Simulation summary

AlO2H (Pmn21, No. 31) (gap: G0W0) was studied in the Bethe-Salpeter equation (on r2SCAN's bands), where its binding energy of the lowest singlet exciton by the Bethe-Salpeter equation equals 0.536 eV, its height of the first bright exciton above the lowest singlet equals 0.000 meV, its total oscillator strength of the first bright exciton equals 1.78 per nm³ and its height of the lowest singlet exciton above the lowest triplet equals 85.2 meV.
Na2AuP (Cmcm) was studied in HSE06, where its volume equals 21.7 Å³/atom.
Cu3Ti2Zr2 (P6/mmm, No. 191) was studied in PBE, where its volume equals 16.1 Å³/atom.
Within r2SCAN, Na3SeF (Pm-3m, No. 221) is found to have an electronic permittivity of 3.33, a lowest optical vibration at Γ of 108 cm⁻¹, a highest vibration at Γ, with the longitudinal shift of 362 cm⁻¹ and a mean frequency of the polar vibrations of 119 cm⁻¹.